First-principles data

Calculations on monoclinic YAlTa₂O₈ (P2) with r2SCAN meta-GGA yield a mean bond length between the Al site and its 8 nearest neighbours of 2.289 Å.